First-principles data

| Compound | Space group | Case | Method | Remark | Result |
|---|---|---|---|---|---|
| La4IrPSe2 | P2/m | Mössbauer hyperfine parameters of 193Ir | r2SCAN+rVV10 | - | quadrupole splitting (Ir) 5.56 mm/s; field gradient Vzz (Ir) 35.8 ×10²¹ V/m²; field gradient's asymmetry (Ir) 0.22 |
| Pu2(CN2)N2 | P-3m1 | - | r2SCAN | - | electrons per atom (filled shells, N 2p) 3.8; band centre from the valence band top (filled shells, N 2p) -3.63 eV |
| barium aluminum oxide (Ba3AlO4) | Pnma | - | r2SCAN | - | energy above hull 0.0 meV/atom; cohesive energy 5.52 eV/atom |
| Cs4KHg3F12 | Im-3m | - | r2SCAN | - | field gradient Vzz (Hg) -13.8 ×10²¹ V/m² |
| lanthanum gold sulfide (La5AuS4) | C2/m | - | r2SCAN+rVV10 | - | field gradient Vzz (Au) 9.22 ×10²¹ V/m²; field gradient's asymmetry (Au) 0.65; quadrupole coupling size (Au) 122 MHz; highest NQR line (Au) 65.1 MHz |
| lanthanum gold zinc germanide (La2AuZn3Ge4) | P-4m2 | - | r2SCAN | - | quadrupole coupling size (Au) 136 MHz; highest NQR line (Au) 67.8 MHz |
| strontium magnesium bismuth phosphide (Sr2MgBiP) | Cmc21 | - | HSE06 + spin-orbit coupling | - | undoped Seebeck coefficient (c, 900 K) 6 μV/K |
| intermetallic TiPd2CuAu | P21/m | - | r2SCAN | - | field gradient Vzz (Au) 6.32 ×10²¹ V/m²; field gradient's asymmetry (Au) 0.69; quadrupole coupling size (Au) 83.5 MHz; highest NQR line (Au) 45.0 MHz |
| yttrium scandium sulfide (Y2Sc4S9) | P-3c1 | - | r2SCAN | - | electron Frohlich coupling 2.28; electron polaron binding 106 meV; electron polaron mass 2.9 m_e; hole polaron mass 1.0 m_e |
| BaNb2O3(PO4)2 | R-3c | conduction-band electrons | r2SCAN + spin-orbit coupling | - | Seebeck coefficient at 900 K (doping 1e+18 per cm³) -832 μV/K; Seebeck coefficient at 900 K (doping 1e+19 per cm³) -634 μV/K; Seebeck coefficient at 900 K (doping 1e+20 per cm³) -436 μV/K; Seebeck coefficient at 900 K (doping 1e+21 per cm³) -235 μV/K |
| Bi2GeO5(100) [Cmc21]/Si3N4(10-10) [P31c] | - | - | r2SCAN+rVV10 with HSE06 band edges | this method missed its lab check | conduction offset (film less substrate) -3.55 eV |
| amorphous Al0.7Ga0.3O1.09N0.27 on InAs | - | - | r2SCAN | a learned potential made the glass; this method failed its lab check | insulator density 3.765 g/cm³; insulator's optical permittivity 3.297 |
| Sr3BiN(110) [Pm-3m]/InSb(110) [F-43m] | - | - | r2SCAN+rVV10 with HSE06 band edges | this method missed its lab check | valence offset (film less substrate) 0.13 eV |
| intermetallic Mo2CrGa | Ama2 | - | r2SCAN | - | Curie Weiss temperature 128 K; magnon bandwidth 211 meV; fastest magnon speed 55 km/s; slowest magnon speed 25 km/s |
| GeNb2O6 | C2/c | - | r2SCAN + spin-orbit coupling | - | undoped Seebeck coefficient (best conducting, 900 K) 581 μV/K; undoped Seebeck coefficient (second, 900 K) 116 μV/K; undoped Seebeck coefficient (third, 900 K) -911 μV/K |
| GdAu2Zn3 | P6/mmm | 197Au Mössbauer spectrum | r2SCAN | - | quadrupole splitting (Au) -1.29 mm/s; field gradient Vzz (Au) -12.2 ×10²¹ V/m²; field gradient's asymmetry (Au) 0.00 |